With r2SCAN, we obtain for ordered BaHf0.5Zr0.5O3 [Fm-3m, No. 225] an εs of 44.5.